First-principles data

polar orthorhombic hafnium oxide (Pca2₁), Ti–Mg defect pair (TiHf–MgHf), charge -1, spin 1/2, about C1 symmetry, nucleus: Hf with 7 O at 2.02 to 2.25 Å, 2.25 Å from the atom with the most spin | PBEsol on HSE06 geometries (remark: this charge is never the stable one; the electron may be partly the host's own) | net spin on the atom (in its Voronoi cell): -0.008 electrons
monoclinic zirconia (P2₁/c), Ta–Cl defect pair (TaZr–ClO), charge 0, spin 1, on the O site with 3 Zr at a mean 2.09 Å, about C1 symmetry, nucleus: Zr with 6 O at 2.03 to 2.26 Å and 1 Cl at 2.61 Å, 3.63 Å from the atom with the most spin | HSE | net spin on the atom (in its Voronoi cell): 0.009 electrons | net s spin on the atom (in its PAW sphere): 0.002 electrons | net d spin on the atom (in its PAW sphere): 0.006 electrons
3C-silicon carbide, Si-site Ni (NiSi), 3C polytype, charge +1, spin 1/2, about C3v symmetry, nucleus: Si with 4 C at 1.87 to 1.91 Å, 3.08 Å from the atom with the most spin, mean of 6 alike | DD-PBE0 on HSE06 geometries | net spin on the atom (in its Voronoi cell): 0.001 electrons